Computed values

- AlAsO4 (P21), on the lattice of AlPO4: hybrid DFT (HSE06) calculated direct band gap 6.394 eV
- Cs2PdBr4 (I4/mmm), on the lattice of Rb2PdBr4: DSH calculated direct band gap 4.888 eV
- NaYSeTe (I212121): DFT (PBEsol) calculated direct band gap 2.012 eV
- Cd3ZnS3Te (P3m1), +1.5% biaxial strain in the (0001) plane: hybrid DFT (HSE06) calculated direct band gap 0.724 eV